DFT results

rVV10 gives NdN in Fm-3m a lattice parameter a of 5.198 Å. Experiment gives it a = 5.14 Å (NaCl type, structure type probable).